First-principles data

At the GGA-PBEsol level, the (101) surface plane of Ni3Ga2As in Pnma (no spin) shows a surface energy γ of 1.53 J/m2.
At the r²SCAN level, the (01-11) surface of V5CrGa3N3 in P3m1 shows a surface energy γ of 1.54 J/m2.